Task: estimate the r²SCAN+rVV10 result for the reaction Si-O-H* + InMe3 → Si-O-InMe2* + CH4 (next cycle's ligand exchange; following O-H* + SiCl4 → O-SiCl3* + HCl and then O-SiCl3* + H2O → O-SiCl2(OH)* + HCl and then O-SiCl2(OH)* + H2O → O-SiCl(OH)2* + HCl and then O-SiCl(OH)2* + H2O → O-Si(OH)3* + HCl; the grafted Si is bonded to one O of the surface) on (101)-oriented alpha-cristobalite SiO2 with a silanol number of 4.9 OH/nm2 (all single silanols) (periodic cell with a 1.63 nm² cross section) (remark: charges from the smooth valence density).
Answer: AIM charge of the reacting O atom in the transition structure -1.49 e, AIM charge of the reacting H atom in the transition structure 0.54 e, AIM charge of the reacting In atom in the transition structure 1.34 e and AIM charge of the reacting C atom in the transition structure -0.45 e

Task: estimate the r²SCAN+rVV10 result for the reaction O-H* + O-Y(C5H5)2* → (O)2Y(C5H5)* + CpH (later ligand exchange; following O-H* + YCp3 → O-Y(C5H5)2* + CpH; the grafted Y is bonded to one O and one OH of the surface) on OH-covered bixbyite Y2O3(111), bridging OH site density 3.1 per nm² (1.94 nm² slab cell).
Answer: Bader partial charge of the reacting oxygen atom at the transition state -1.35 e, Bader partial charge of the reacting hydrogen atom at the transition state 0.27 e and Bader partial charge of the reacting yttrium atom at the transition state 2.06 e